Calculated properties

Compound, Case, Method, Remark, Result
unsupported (011) nanosheet comprising 8 cationic layers of m-HfO₂ (P21/c), each face with 1 extra O in peroxide form per 37 Å² surface cell, r2SCAN+rVV10, not checked against measurements, mean d(M–O_2c) at the surface 1.96 Å; average Bader charge of surface O_2c -1.20 e; mean d(M–O_3c) at the surface 2.09 Å; average Bader charge of surface O_3c -1.31 e; mean bond length of peroxide O bound to 1 cation (at the surface) 2.02 Å; mean Bader charge of peroxide O bound to 1 cation (at the surface) -0.59 e
free-standing fluorite-type CeO₂ (Fm-3m) nanosheet with (100) faces and 3 cation layers, before adsorption, r2SCAN+rVV10, not checked against measurements, mean d(M–O_2c) at the surface 2.16 Å; average Bader charge of surface O_2c -1.12 e; mean d(M–O_4c) at the surface 2.37 Å; average Bader charge of surface O_4c -1.21 e
vacuum-separated ZrO₂ (100) slab containing 6 cation planes and constructed from the nonpolar orthorhombic structure (space group Pbcn), "indices based on a 5.0 × 5.6 × 5.2 Å unit cell, bare surfaces", r2SCAN+rVV10, not checked against measurements; the Pbcn crystal isn't quite a minimum; it may have no barrier to the lower form; only metastable, mean bond distance from O to its 2 nearest-neighbor cations at the surface where the vacuum level is higher 2.08 Å; mean QTAIM charge of O coordinated by 2 cations at the surface with the higher vacuum level -1.28 e; mean bond distance from O to its 3 nearest-neighbor cations at the surface where the vacuum level is higher 2.10 Å; mean QTAIM charge of O coordinated by 3 cations at the surface with the higher vacuum level -1.33 e
suspended 10-cation-layer-thick TiO₂ membrane cut parallel to the (001) plane of anatase (I41/amd), before adsorption, r2SCAN+rVV10, not checked against measurements, mean d(M–O_2c) at the surface 1.97 Å; average Bader charge of surface O_2c -1.10 e; mean d(M–O_3c) at the surface 1.94 Å; average Bader charge of surface O_3c -1.19 e
unsupported (100) nanosheet comprising 6 cationic layers of m-Hf₀.₅Zr₀.₅O₂ (P21/c), "alternating Hf and Zr planes, 1×2 supercell, clean surfaces", r2SCAN+rVV10, not checked against measurements, mean d(M–O_2c) at the surface 1.97 Å; average Bader charge of surface O_2c -1.21 e; mean d(M–O_4c) at the surface 2.24 Å; average Bader charge of surface O_4c -1.38 e